{"compound": "hydroxylated monoclinic HfO2(001), with 7.6 bridging OH per nm²", "system": "F atom (bonded to Hf of the surface; accepting an H bond from O) of reacted F2 (split into 2 × F (on Hf)), coverage 0.95 per nm²", "method": "r2SCAN ΔSCF on r2SCAN+rVV10 geometries", "remark": "not checked against measurements; other products may be lower", "ΔBE(F 1s) vs. F bonded to F in F2(g) [eV]": -7.43, "F 1s initial-state shift vs F bound to F in gaseous F2 [eV]": -4.54, "final-state relaxation contribution to the F 1s chemical shift referenced to F bonded to F in the free F2 molecule [eV]": -2.89}